The (100) surface of Ir8Pt (space group I4/mmm) (4.1 Å film) was studied in HSE06 (remark: doubtful: it includes the strain energy of another functional's geometry), where its surface energy equals 3.2 J/m2.
Within rVV10, ordered Sb₂S₀.₅Te₂.₅ (space group Pm, No. 6) is found to have a formation energy per atom of -0.1 eV/atom.
Within PBEsol, a Bi-for-Se substitution (next to 1 Cd and 3 Zn) in ordered Cd₀.₅Zn₀.₅Se (space group C2, No. 5) (on 1 of 18 sublattice sites) (remark: doubtful) is found to have a net μ_spin per cell of 0.289 Bohr magnetons and a largest single-site spin moment (m_max) of 0.055 Bohr magnetons.
A Pb-for-Y substitution in YB₆ (yttrium hexaboride) (space group Pm-3m, No. 221) (on 1 of 8 sublattice sites) was studied in r²SCAN, where its substitution energy equals 4.3 eV.
Within LDA, Ge2Si2C (space group Cm) is found to have a D(E) averaged from about 0.2 eV below to about 0.2 eV above EF of 0.053 states/eV per atom.
Fe2SnBiO6 (space group R3) was studied in BEEF-vdW (remark: not the ground state), where its D(E) averaged from about 0.4 eV below to about 0.4 eV above EF equals 0.451 states/eV per atom, its spin polarization near the Fermi level equals -96.52 % and its largest single-site spin moment (m_max) equals 3.825 Bohr magnetons.
Within r2SCAN+D3(BJ), Te substituting for S (site 3 of 5) in Hf2Sn2S5Se3 (space group Pm) (20% Te) is found to have a computed HOMO-LUMO energy gap ΔEHL of 0.000 eV.
Within optB88-vdW, a neutral Sr-site vacancy (next to 6 Au and 6 Ga) in Sr₃Mg₂Au₄Ga₂ (space group P-3m1, No. 164) (44-atom cell, μi = μi(pure element)) (remark: doubtful: it includes the strain energy of another functional's geometry) is found to have a formation enthalpy of 3.0 eV.
A neutral Fe-site vacancy in FeAsO₄ (ferric arsenate) (space group C2, No. 5) (24-atom cell, μi = μi(pure element)) was studied in PBEsol (remark: doubtful), where its formation enthalpy equals 6.9 eV.
Within LDA, a F-for-N substitution in NbMoN₂ (space group P6₃/mmc, No. 194) (with 25% fluorine) is found to have a D(E) averaged from about 0.4 eV below to about 0.4 eV above EF of 0.401 states/eV per atom.
A (100) slab of ordered CdS₀.₈Se₀.₂ (space group I-4, No. 82) (d_slab = 4.6 Å) was studied in LDA, where its CBM depth below vacuum equals 4.6 eV.
A Re-for-Sr substitution in Sr₂SnO₄ (strontium orthostannate) (space group P4₂/ncm, No. 138) (on 1 of 8 sublattice sites) was studied in MGGAC, where its computed HOMO-LUMO energy gap ΔEHL equals 1.312 eV.
Within HSEsol, a (100) slab of ordered Mg₀.₅Cd₀.₅S (space group Pna2₁, No. 33) (d_slab = 10.6 Å) (remark: doubtful: it includes the strain energy of another functional's geometry) is found to have a surface energy of 0.5 J/m2.
WN₂ (tungsten dinitride) (space group P6₄22, No. 181) was studied in HSE06, where its computed band gap equals 1.6 eV.
A (010) slab of VCo₅ (space group Cmmm, No. 65) (d_slab = 10.5 Å) was studied in vdW-DF-cx (remark: doubtful), where its D(E) averaged from about 0.2 eV below to about 0.2 eV above EF equals 1.318 states/eV per atom, its spin polarization near the Fermi level equals -44.29 % and its largest single-site spin moment (m_max) equals 1.096 Bohr magnetons.
Within HSE06, a (100) slab of LuHOSe (space group P2₁/m, No. 11) (d_slab = 15.2 Å) is found to have a computed smallest valence-to-conduction band gap at the same k-point of 3.650 eV.